r²SCAN gives the metal-to-metal interface of fcc Rh(111) with an interfacial C dose of 12.4 × 10¹⁴ at/cm² (stack order from bottom to top, close-packed directions parallel, twin-related electrodes) (remark: an idealized interface; a lower structure may exist) a Bader charge per area on the C (positive = electron loss) of -7.4 e/nm².